DFT results

formula; case; functional; remark; forward barrier from the adsorbed state [eV]; transition-state energy relative to the separated reactants [eV]; largest energy rise from any state to any later state along the reaction coordinate, including product desorption [eV]
hydroxylated α-cristobalite SiO2(101) (single silanols, 4.9 OH/nm²); "reaction O-SiCl3* + H2O + pyridine → O-SiCl2(OH)* + pyridine·HCl (co-reactant's ligand exchange; following O-H* + SiCl4 → O-SiCl3* + HCl; the grafted Si is bonded to one O of the surface), 1.63 nm² supercell"; RPBE//r2SCAN+rVV10; "r2SCAN+rVV10 missed its lab check on barriers; a higher saddle may lie on the way; the saddle covers only a later part of the step"; 0.58; -0.08; 0.58